DFT results

Q: What does DFT (r2SCAN) give for Nb2CoIrPb2 [P-4m2]?
A: The Debye temperature from elastic wave velocities is 277.8 K.

Q: What does DFT (PBEsol) give for HgMgS2 [Pmn2_1]?
A: The Debye temperature from elastic wave velocities is 213.2 K.

Task: estimate the DFT (PBEsol) result for MgCdZnS3 [P63mc].
Answer: Debye temperature from elastic wave velocities 284.4 K

Task: estimate the DFT (PBEsol) result for Sr2MgSb2 [Cmc21].
Answer: Debye temperature from elastic wave velocities 216.2 K